Computed values

Within DFT (PBEsol), VTa2NbS8 (#47) (-3% biaxial strain in the (001) plane, other dimensions held) (remark: doubtful) is found to have an E(ε) − E(0) of 35.49 meV per atom.
Within DFT (r2SCAN), InGaO3 (#161) (+1.6% uniaxial strain along [11-20]) is found to have an E(ε) − E(0) of 2.135 meV per atom and a uniaxial stress (+ tensile, − compressive) of 3.924 GPa.
NbW2IrO8 (#65) (+1.12% shear strain between [100] and [010]) was studied in PET-OMAD-S (machine-learned potential), where its E(ε) − E(0) equals -0.068 meV per atom and its shearing stress (τ) equals 0.220 GPa.
TiIrSi2 (#11) (+2% biaxial strain in the (001) plane) was studied in PET-MAD-S 1.6 (machine-learned potential), where its E(ε) − E(0) equals 7.255 meV per atom and its average in-plane normal stress (+ tensile, − compressive) equals 4.087 GPa.
tetragonal BiOCl (P4/nmm) (-1% uniaxial strain along [001]) was studied in DFT (LDA), where its E(ε) − E(0) equals 0.308 meV per atom and its uniaxial stress (+ tensile, − compressive) equals -0.541 GPa.
Sr2ZrSnO6 (#87) (-0.75% biaxial strain in the (001) plane) was studied in PET-MAD-S 1.6 (machine-learned potential), where its E(ε) − E(0) equals 1.376 meV per atom and its average in-plane normal stress (+ tensile, − compressive) equals -2.173 GPa.
Ga2SbAs (P-4m2) (+3% biaxial strain in the (100) plane, other dimensions held) was studied in MACE-MPA-0 (machine-learned potential), where its E(ε) − E(0) equals 17.91 meV per atom and its average in-plane normal stress (+ tensile, − compressive) equals 3.347 GPa.
Within DFT (PBE), HfNbO4 (P-4m2) (-3.6% uniaxial strain along [110], other dimensions held) (remark: doubtful) is found to have an E(ε) − E(0) of 20.70 meV per atom.
Within PET-OMAD-S (machine-learned potential), gamma-Zn3P2O8 (+1% uniaxial strain along [010]) is found to have an E(ε) − E(0) of 0.184 meV per atom and a uniaxial stress (+ tensile, − compressive) of 0.481 GPa.
Pb5Se3Te2 (C2/m) (+1% biaxial strain in the (001) plane, other dimensions held) was studied in DFT (PBEsol), where its E(ε) − E(0) equals 2.251 meV per atom and its average in-plane normal stress (+ tensile, − compressive) equals 1.190 GPa.
beta-zirconium molybdate (+1.5% biaxial strain in the (010) plane) was studied in DFT (PBE), where its E(ε) − E(0) equals 2.963 meV per atom and its average in-plane normal stress (+ tensile, − compressive) equals 2.478 GPa.
Within DFT (PBEsol), BST50 (#160) (-1% biaxial strain in the (0001) plane) is found to have an E(ε) − E(0) of 2.962 meV per atom and an average in-plane normal stress (+ tensile, − compressive) of -3.686 GPa.
NiAg2Al3 (#123) (+1.5% biaxial strain in the (001) plane) was studied in PET-OMat-S (machine-learned potential), where its E(ε) − E(0) equals 1.782 meV per atom and its average in-plane normal stress (+ tensile, − compressive) equals 1.206 GPa.
Within PET-MAD-S 1.6 (machine-learned potential), Cd2SeTe (#115) (+2% biaxial strain in the (001) plane) is found to have an E(ε) − E(0) of 2.581 meV per atom and an average in-plane normal stress (+ tensile, − compressive) of 0.659 GPa.
InScO3 (#194) (+1.5% biaxial strain in the (0001) plane, other dimensions held) was studied in MACE-MPA-0 (machine-learned potential), where its E(ε) − E(0) equals 6.610 meV per atom and its average in-plane normal stress (+ tensile, − compressive) equals 5.162 GPa.
L21 Co2MnSi (+2.25% shear strain between [110] and [001]) was studied in PET-OMat-S (machine-learned potential), where its E(ε) − E(0) equals 2.579 meV per atom and its shearing stress (τ) equals 3.259 GPa.